First-principles data

We ran LDA on Ag4Hg2Sn2Se7S (space group Pm) (remark: doubtful: it includes the strain energy of another functional's geometry) and found that its energy of mixing ΔE_mix (reference states: Ag₂HgSnSe₄ and Ag₂HgSnS₄, both in space group Pmn21) is -0.259 meV/atom.
When the (010) surface of MgHgS2 (space group Cm) (7.6 Å film) is calculated with r²SCAN, the theoretical lowest direct band-gap energy E_dir is 2.079 eV.
We ran HSE03 on a neutral Hf vacancy defect (Vac_Hf) (site 1 of 2) in Hf₂Zr₂TiN₅ (space group I4mm) (50-atom cell) and found that its average DOS within approximately ±0.4 eV of the Fermi level is 0.288 states/eV per atom.
We ran HISS on a (100)-oriented film of LaTi₂Ga₄ (about 14 Å thick (on the ordered crystal's own axes)) and found that its theoretical band gap Eg is 0.00 eV.
When TiNbAl6 (space group P4/mmm) is calculated with SCAN (remark: doubtful: it includes the strain energy of another functional's geometry), the energy of mixing ΔE_mix (reference states: TiAl₃ and NbAl₃, both in space group Pm-3m) is -0.318 meV/atom.
We ran LDA on a (010)-oriented Y₂CuAl₃ surface (space group Cm) (11.1 Å film) (remark: doubtful) and found that its average DOS within approximately ±0.2 eV of the Fermi level is 0.737 states/eV per atom.
When N at the O position (N_O) in BiSeO (space group I4/mmm) (1 in 10) is calculated with HSE, the theoretical widest gap in the density of states around EF is 1.136 eV and the theoretical E_gap (HOMO-LUMO) is 0.000 eV.
We ran MGGAC on Cd at the Ca position (Cd_Ca) in CaHf₃N₄ (space group P6₃/mmc) (1 in 6) and found that its average DOS within approximately ±0.4 eV of the Fermi level is 0.230 states/eV per atom.